First-principles data

compound, space group, case, functional, remark, result
CdPb₃S₂Se₂, "R-3m, No. 166", -, optB86b-vdW, doubtful: it includes the strain energy of another functional's geometry, formation energy -0.61 eV per atom
NiHf₃Ge₂(1 0 0) slab, "Pnma, No. 62", thickness t = 10.6 Å, MVS, -, work function 4.32 eV
Cu8Si3Ge, I4mm, -, DFT-PBEsol, -, formation energy 0.00 eV per atom
Sr2PdCuAs4, Amm2, "(010) surface, 11.0 Å film", DFT-HSE06, -, calculated band gap 0.00 eV
famatinite Cu₃SbS₄, "I-42m, No. 121", "Te atom occupying a S lattice site (Te(S)), 1 of 16 replaced", DFT-HSE06, -, density of states within about 0.4 eV of the Fermi level 0.018 states/eV per atom
ZnP₂O₄H₄, "Pmma, No. 51", "neutral H vacancy (V(H)) (site 1 of 2), 44-atom host supercell, chemical potentials taken from the elemental phases", HSE06+D3(BJ), doubtful: it includes the strain energy of another functional's geometry, formation energy 1.77 eV
GaCr₃V₄, "P4/mmm, No. 123", "neutral Cr vacancy (Vac(Cr)) (site 1 of 3), 32-atom host supercell, chemical potentials taken from the elemental phases", DFT-r2SCAN, -, formation energy 2.64 eV
In₂Al₂Cu₄La₃, "Fmm2, No. 42", -, TM, doubtful: it includes the strain energy of another functional's geometry, energy of mixing from La3Cu4Al4 and La3Cu4In4 in the I-43m structure 5.239 meV/atom